Simulation summary

| compound | case | theory | remark | transition level above valence band of amorphous ZrO2 (+1/-1) [eV] |
|---|---|---|---|---|
| H interstitial near the amorphous ZrO2/amorphous Al2O3 interface | 4.2 Å into the amorphous ZrO2 from interface 2, bonded to 1 O at charge +1, bonded to 2 Zr at charge -2 | HISS | one site in one model; the same calculation in HSE06 missed its lab check | 4.13 |